According to LDA, SnWO₅ (I4mm) (at 12 GPa) has an electron effective mass of 1.11 electron masses.
At the PBE level, La₃Ni₂Ge₃ (Cmcm) shows a lattice constant a of 4.271 Å, a lattice constant b of 11.20 Å and a lattice constant c of 14.76 Å.